First-principles data

Crystal  Symmetry  Theory  C44 [GPa]  Poisson's ratio from the Hill-averaged bulk and shear moduli  Isotropic aggregate V<sub>P</sub> [km s⁻¹]  S-wave velocity of the polycrystalline material [km s⁻¹]  θ<sub>D</sub> from the mean sound velocity [K]
tetragonal CuInNa<sub>2</sub>P<sub>2</sub>  P-4m2, No. 115  PET-OMAD-S (machine-learned potential)  21.12  0.290  4.246  2.309  284.8